Calculated properties

[r²SCAN+rVV10] Ag2AlBS4 (I-4): hole mass in the lightest direction = 0.89 mₑ, hole mass in the heaviest direction = 2.15 mₑ, distance from the holes' edge to the other spin's = 0.00 eV, holes' distance to the next band at their edge = 0.59 eV
[r2SCAN meta-GGA] PbCu7Sb8F48 (Fm-3m): density = 3.83 g/cm³, energy above competing phases = 92 meV/atom, cohesive energy = 3.64 eV/atom, states at Fermi level = 0.06 per eV per atom
[HSE06 hybrid DFT] AgCdInS3 (Pna21, no. 33): calculated least direct gap = 1.73 eV, calculated band gap with spin-orbit coupling = 1.72 eV
[r2SCAN meta-GGA] (101)-oriented Zn2TiO4 surface (I-42d, no. 122): surface energy = 0.96 J/m2
[the study of doping limits (r²SCAN, against HSE06's band edges)] TlCdCl3 (Pnma, no. 62): n-type doping limit below the conduction-band bottom = 1.00 eV, p-type doping limit above the valence-band top = 0.48 eV
[HSE06 hybrid DFT] NaMgSb (P4/nmm, no. 129): calculated band gap = 1.58 eV
[r²SCAN+rVV10] Sr3IrZn3 (Cmcm, no. 63): bulk modulus = 46 GPa
[r2SCAN meta-GGA] MgCuZn (Imma): shear modulus = 60 GPa, Young's modulus = 148 GPa
[r²SCAN+U ΔSCF, scaled to measurement] Lu2ZrO5 (Cmcm, no. 63): energy of Ce³⁺'s lowest 4f-5d absorption = 3.06 eV
[r2SCAN meta-GGA] Zr2Al (I4/mcm), (103) surface: surface energy = 1.94 J/m2
[r2SCAN meta-GGA] (101)-oriented Sr2FeCrAsO3 surface (P4/nmm, no. 129): surface energy = 1.07 J/m2
[r2SCAN meta-GGA] (111)-oriented NiPd7 surface (Fm-3m, no. 225): adsorption energy of H by r2SCAN = -0.64 eV, adsorption energy of S by r2SCAN = -1.83 eV, adsorption energy of H less that of S by r2SCAN = 1.18 eV
[r2SCAN meta-GGA] (310)-oriented Nb4Ru surface (C2/m, no. 12): surface energy = 2.59 J/m2
[r2SCAN meta-GGA] (11-23)-oriented Ho2RuIr3 surface (P63/mmc, no. 194): surface energy = 2.23 J/m2
[r2SCAN meta-GGA] Zr6Ru7Ga17 (Fm-3m, no. 225): bulk modulus = 161 GPa
[r2SCAN meta-GGA] Sr4Ir6O19 (I23, no. 197), point defect V_O×, O-rich: formation energy = 1.06 eV
[r²SCAN+rVV10] Cd3ZnS4 (P-43m, no. 215): density = 4.69 g/cm³, energy above competing phases = 12 meV/atom, cohesive energy = 3.07 eV/atom
[r2SCAN meta-GGA] MgCdO2 (R-3m, no. 166), point defect B_i (remark: may include the filling of a band): binding energy of one added B atom = -3.09 eV
[r²SCAN+rVV10] Sr3Bi2O (Cmcm, no. 63): volume = 30.6 Å³/atom
[r2SCAN meta-GGA] (110)-oriented Hf4ZrMnSb2 surface (I4/mcm, no. 140), slab: large: adsorption energy of O by r2SCAN = -3.44 eV
[RPBE] (101)-oriented CuZn2AlS4 surface (I-42m, no. 121) (remark: on (101), next to S and Zn): barrier to splitting gaseous H2 in RPBE = 0.59 eV, transition-state energy for splitting H2 in RPBE = 0.59 eV
[HSE06 hybrid DFT] Li2MgSnS4 (I-4, no. 82): calculated least direct gap = 3.67 eV, calculated band gap with spin-orbit coupling = 3.65 eV, density = 2.65 g/cm³, energy above competing phases = -13 meV/atom
[r2SCAN meta-GGA] TaV2W2Si10 (I4/mmm), (114) surface: surface energy = 2.39 J/m2
[r2SCAN meta-GGA] SrV2O6 (Pnma), (001) surface: semilocal electron affinity = 4.27 eV, semilocal ionisation energy = 7.50 eV